Compound	Functional	d(Ge–F) of the new bond in the second product [Å]	MBO of the newly formed Ge–F bond in product 2	q_Hirshfeld(Ge) in product 2 [e]
the gas-phase abstraction IrF6 + GeH3 → IrF5 + GeH3F	ωB97X-D3(BJ)	1.75	0.92	0.41